We ran r²SCAN+rVV10 on La4Bi2Te [I-42d] and found that its zz component of the La electric-field-gradient tensor in its principal axis system is -4.57 ×10²¹ V/m², its η_Q(La) is 0.82, its modulus of the lanthanum nuclear quadrupole coupling e²Qq/h is 22.8 MHz, its maximum lanthanum nuclear quadrupole resonance (NQR) frequency is 4.53 MHz, its zz component of the Bi electric-field-gradient tensor in its principal axis system is 11.7 ×10²¹ V/m² and its η_Q(Bi) is 0.11.

When RbWSbO6 [Ima2] is calculated with DFT-r2SCAN, the zz component of the Rb electric-field-gradient tensor in its principal axis system is -1.43 ×10²¹ V/m², the η_Q(Rb) is 0.15, the modulus of the rubidium nuclear quadrupole coupling e²Qq/h is 4.61 MHz, the maximum rubidium nuclear quadrupole resonance (NQR) frequency is 2.31 MHz, the zz component of the W electric-field-gradient tensor in its principal axis system is 27.4 ×10²¹ V/m² and the η_Q(W) is 0.25.

We ran DFT-r2SCAN on UTeF [P-6m2] and found that its zz component of the Te electric-field-gradient tensor in its principal axis system is 7.19 ×10²¹ V/m², its η_Q(Te) is 0.13, its zz component of the F electric-field-gradient tensor in its principal axis system is -5.99 ×10²¹ V/m² and its η_Q(F) is 0.02.

When Ge2PdRh [Pmc21] is calculated with DFT-r2SCAN, the zz component of the Rh electric-field-gradient tensor in its principal axis system is 3.19 ×10²¹ V/m², the η_Q(Rh) is 0.35, the zz component of the Pd electric-field-gradient tensor in its principal axis system is 4.28 ×10²¹ V/m², the η_Q(Pd) is 0.37, the modulus of the palladium nuclear quadrupole coupling e²Qq/h is 68.3 MHz and the maximum palladium nuclear quadrupole resonance (NQR) frequency is 20.0 MHz.

We ran DFT-r2SCAN on Cs2KO7Pa2 [I4/mmm] and found that its zz component of the Cs electric-field-gradient tensor in its principal axis system is 1.76 ×10²¹ V/m², its η_Q(Cs) is 0.00, its modulus of the cesium nuclear quadrupole coupling e²Qq/h is 0.146 MHz, its maximum cesium nuclear quadrupole resonance (NQR) frequency is 0.031 MHz, its zz component of the K electric-field-gradient tensor in its principal axis system is -0.26 ×10²¹ V/m² and its η_Q(K) is 0.00.

We ran DFT-r2SCAN on C2HfSb2Ti3 [P3m1] and found that its zz component of the Hf electric-field-gradient tensor in its principal axis system is 9.98 ×10²¹ V/m², its η_Q(Hf) is 0.00, its modulus of the hafnium nuclear quadrupole coupling e²Qq/h is 813 MHz and its maximum hafnium nuclear quadrupole resonance (NQR) frequency is 174 MHz.

We ran DFT-r2SCAN on P2Pd3Sr [C2/m] and found that its zz component of the Sr electric-field-gradient tensor in its principal axis system is -2.77 ×10²¹ V/m², its η_Q(Sr) is 0.12, its modulus of the strontium nuclear quadrupole coupling e²Qq/h is 20.4 MHz and its maximum strontium nuclear quadrupole resonance (NQR) frequency is 3.40 MHz.

We ran r²SCAN+U on Li2FeGeO4 [Pmn21] and found that its zz component of the Li electric-field-gradient tensor in its principal axis system is 0.035 ×10²¹ V/m², its η_Q(Li) is 0.68, its modulus of the lithium nuclear quadrupole coupling e²Qq/h is 0.034 MHz, its maximum lithium nuclear quadrupole resonance (NQR) frequency is 0.018 MHz, its zz component of the Fe electric-field-gradient tensor in its principal axis system is 13.8 ×10²¹ V/m² and its η_Q(Fe) is 0.91.

When CuMnNiSe4 [Imma] is calculated with DFT-r2SCAN, the zz component of the Cu electric-field-gradient tensor in its principal axis system is -0.48 ×10²¹ V/m², the η_Q(Cu) is 0.77, the modulus of the copper nuclear quadrupole coupling e²Qq/h is 2.54 MHz, the maximum copper nuclear quadrupole resonance (NQR) frequency is 1.39 MHz, the zz component of the Ni electric-field-gradient tensor in its principal axis system is -0.72 ×10²¹ V/m² and the η_Q(Ni) is 0.73.

When AgAl2CuTe4 [I-4] is calculated with r²SCAN+rVV10, the zz component of the Ag electric-field-gradient tensor in its principal axis system is 0.82 ×10²¹ V/m², the η_Q(Ag) is 0.00, the zz component of the Cu electric-field-gradient tensor in its principal axis system is 1.01 ×10²¹ V/m², the η_Q(Cu) is 0.00, the modulus of the copper nuclear quadrupole coupling e²Qq/h is 5.39 MHz and the maximum copper nuclear quadrupole resonance (NQR) frequency is 2.69 MHz.

When MoNb2Ru [P4/mmm] is calculated with DFT-r2SCAN, the zz component of the Nb electric-field-gradient tensor in its principal axis system is 0.07 ×10²¹ V/m², the η_Q(Nb) is 0.00, the modulus of the niobium nuclear quadrupole coupling e²Qq/h is 0.535 MHz, the maximum niobium nuclear quadrupole resonance (NQR) frequency is 0.089 MHz, the zz component of the Mo electric-field-gradient tensor in its principal axis system is 6.20 ×10²¹ V/m² and the η_Q(Mo) is 0.00.

We ran DFT-r2SCAN on Al12Pd6Sr [R-3m] and found that its zz component of the Sr electric-field-gradient tensor in its principal axis system is -1.19 ×10²¹ V/m², its η_Q(Sr) is 0.00, its modulus of the strontium nuclear quadrupole coupling e²Qq/h is 8.75 MHz, its maximum strontium nuclear quadrupole resonance (NQR) frequency is 1.46 MHz, its zz component of the Pd electric-field-gradient tensor in its principal axis system is -2.04 ×10²¹ V/m² and its η_Q(Pd) is 0.85.